Simulation summary

1. (10-10) Zr10Ga6N surface (P-31m), outermost layer 2 Ga, subsurface 2 Zr: DFT-r2SCAN γ_surf 1.81 J m⁻²
2. BiMnO3 (Pnma), (001) surface, ending in 2 O over O: DFT-r2SCAN γ_surf 0.77 J m⁻²
3. BaBi2O4 (C2/m), (100) surface, ending in Bi over O: r2SCAN+rVV10 γ_surf 0.18 J m⁻²
4. (111) cubic Laves phase NaAu2 surface, outermost layer a half layer of Au, subsurface Na: DFT-r2SCAN γ_surf 0.76 J m⁻²
5. (001) Au2Al surface (Pnma), outermost layer Au, subsurface Au and Al: DFT-r2SCAN γ_surf 1.17 J m⁻²
6. AlCrTaO6 (P42nm), (100) surface, ending in 3 O over AlCrTa: DFT-r2SCAN γ_surf 1.17 J m⁻²
7. (101) (H3O)CdCl3 surface (Pnma), outermost layer Cl, subsurface 2 Cl: r2SCAN+rVV10 γ_surf 0.26 J m⁻²
8. (001) Zn2SnSiAs4 surface (I-42m), outermost layer a half layer of Zn, subsurface 2 As: DFT-r2SCAN γ_surf 0.61 J m⁻²
9. (110) RbPSe6 surface (Pca2_1), outermost layer RbSe, subsurface 2 Se: r2SCAN+rVV10 γ_surf 0.31 J m⁻²
10. (100) Gd3MnI3 surface (P2_1/m), outermost layer I, subsurface I and Gd: r2SCAN+rVV10 γ_surf 0.24 J m⁻²
11. (001) MgSe2 surface (Pnnm), outermost layer a half layer of MgSe2, subsurface MgSe2: DFT-r2SCAN γ_surf 0.47 J m⁻²
12. (110) Gd3Sn7 surface (Cmmm), outermost layer a half layer of Sn, subsurface Sn and Gd: DFT-r2SCAN γ_surf 0.82 J m⁻²
13. (100) Ca2Sb2S5 surface (P2_1/c), outermost layer S, subsurface Ca: r2SCAN+rVV10 γ_surf 0.43 J m⁻²
14. Y2CS (R-3m), (10-14) surface, ending in Y over CS: DFT-r2SCAN γ_surf 0.90 J m⁻²
15. Mn2CoAl3 (P4/mmm), (100) surface, ending in half a plane of Mn2Co over 3 Al: DFT-r2SCAN γ_surf 2.12 J m⁻²
16. (011) Zr3AlC surface (Cmcm), outermost layer Zr, subsurface Zr, Zr and Al2C2: DFT-r2SCAN γ_surf 1.85 J m⁻²
17. (011) CuAuF4 surface (P-1), outermost layer a half layer of Cu, subsurface F: DFT-r2SCAN γ_surf 0.27 J m⁻²
18. (100) ScPdSi surface (Pnma), outermost layer Sc, subsurface Pd: DFT-r2SCAN γ_surf 1.73 J m⁻²
19. (10-14) CsYbS2 surface (R-3m), outermost layer S, subsurface CsYb: r2SCAN+rVV10 γ_surf 0.46 J m⁻²
20. rhombohedral Cr2S3 (R-3), (0001) surface, ending in half a plane of Cr over 3 S: DFT-r2SCAN γ_surf 0.89 J m⁻²
21. Na3AlS3 (P21/c), (10-2) surface, ending in Na over Na and 2 S: DFT-r2SCAN γ_surf 0.41 J m⁻²
22. (001) Zr4CuSi4 surface (C2/m), outermost layer ZrSi, subsurface ZrSi and Cu: DFT-r2SCAN γ_surf 1.92 J m⁻²
23. (001) InBF4 surface (Pnma), outermost layer F, subsurface F and In: DFT-r2SCAN γ_surf 0.09 J m⁻²
24. (210) Ga4As3P surface (P-43m), outermost layer a half layer of As, subsurface 2 Ga: DFT-r2SCAN γ_surf 1.09 J m⁻²